Computed values

formula & symmetry & theory & remark & magnetic moment [μB per atom] \\
\hline
BaAl$_{2}$O$_{4}$ (barium aluminate) & P2$_{1}$/c, no. 14 & DFT (r2SCAN) & - & 0.00 \\
Ca8Mg8(NO4)(AsO4)7F8 & C2 & r²SCANh & - & 0.00 \\
beta-boron oxide & Cmc2$_{1}$, no. 36 & DFT (r2SCAN) & - & 0.00 \\
Mg$_{8}$Hg$_{7}$Zn$_{16}$GeS$_{32}$ & P$\bar{4}$2m, no. 111 & r²SCANh & - & 0.00 \\
CuIn$_{3}$Se$_{5}$ & P1, no. 1 & DFT (r2SCAN) & - & 0.00 \\
CoCu$_{3}$Ga$_{6}$ & P3m1, no. 156 & DFT (r2SCAN) & - & 0.00 \\
KC$_{4}$ON$_{3}$H$_{2}$ & P2$_{1}$/c, no. 14 & r²SCAN+rVV10 & - & 0.00 \\
Ag$_{8}$AlAs$_{7}$Se$_{16}$ & P$\bar{1}$, no. 2 & r²SCANh & - & 0.00 \\
Fe$_{12}$SiB$_{5}$ & Immm, no. 71 & DFT (r2SCAN) & - & 1.51 \\
Mg$_{3}$MoO$_{6}$ & R3, no. 146 & r²SCAN+rVV10 & - & 0.00 \\
Ba$_{7}$Cu$_{24}$ZrO$_{32}$ & P1, no. 1 & DFT (PBEsol) & the magnetic order is undecided & 0.03 \\
BiRu$_{2}$O$_{6}$ & P$\bar{3}$1m, no. 162 & DFT (r2SCAN) & - & 0.00 \\
Cu$_{8}$BeAl$_{7}$O$_{16}$ & R$\bar{3}$m, no. 166 & B3LYP & the magnetic order is undecided & 0.03 \\
TiNi$_{2}$Cu & Pmmn, no. 59 & r²SCAN+rVV10 & - & 0.00 \\
SrPb2Cl6 & Pnnm & DFT (r2SCAN) & - & 0.00 \\
In$_{2}$SbTe$_{3}$ & Immm, no. 71 & r²SCAN+rVV10 & - & 0.00 \\
Cs₈Cd₇In₈RuF₄₈ & No. 8 & DFT (r2SCAN) & the magnetic order is undecided & 0.06 \\
Sr3MgTa2O9 & P-3m1 & DFT (r2SCAN) & - & 0.00 \\
Sr$_{16}$TiGe$_{15}$O$_{48}$ & Fm$\bar{3}$m, no. 225 & r²SCANh & - & 0.00 \\
ZnTiF$_{6}$ (zinc hexafluorotitanate) & R$\bar{3}$, no. 148 & r²SCAN0 & - & 0.00 \\
CuPt-ordered InGaP$_{2}$ & - & DFT (r2SCAN) & - & 0.00 \\
Ru$_{3}$Ge$_{7}$ & Im$\bar{3}$m, no. 229 & DFT (r2SCAN) & - & 0.00 \\
Pd$_{3}$Te$_{4}$ & R$\bar{3}$m, no. 166 & r²SCAN+rVV10 & - & 0.00 \\
NdHfSbO$_{6}$ & P312, no. 149 & DFT (r2SCAN) & 4f moments left out & 0.00 \\